C substituting for O, with extra H, close to the interface of amorphous Al2O3 with bixbyite-type In2O3(001), in bixbyite In2O3, 6.2 Å from interface 1
functional: HISS
remark: one site in one model; a metastable level in HSE06; includes a wider rearrangement of the stack; an unsure charge correction; the same calculation in HSE06 missed its lab check
thermodynamic charge transition level ε(+4/+3) above the valence-band maximum of bixbyite In2O3: 1.53 eV